First-principles data

tetragonal Be2RuPt (space group P4/mmm), pressure: 8 GPa | DFT (PBE) | electronic DOS in a window of about ±0.2 eV centered on the Fermi energy 0.566 states/eV per atom | mean magnitude of the group velocity on the Fermi surface 5.146 10⁵ m/s